formula & space group & system & functional & remark & substitution energy [eV] \\
\hline
MgCN2 & P63/mmc & Sb-for-Mg substitution, 1 of 18 replaced & HSE & doubtful: it includes the strain energy of another functional's geometry & 6.63 \\
MoSeTe & Imm2 & Bi-for-Se substitution (site 2 of 2), 1 of 8 replaced & BEEF-vdW & doubtful: it includes the strain energy of another functional's geometry & 1.97 \\